{"compound": "hexagonal Ta3V3Si2Ge", "space_group": "P-6", "method": "GGA-PBEsol", "energy of mixing ΔE_mix (reference states: TaVGe and TaVSi, both in space group P-62m) [meV atom⁻¹]": -12.75, "Hill-averaged Poisson ratio": 0.300, "aggregate compressional wave velocity VP [km/s]": 5.653, "transverse acoustic velocity vT in polycrystalline form [km/s]": 3.021, "Debye temperature (elastic) [K]": 411.7}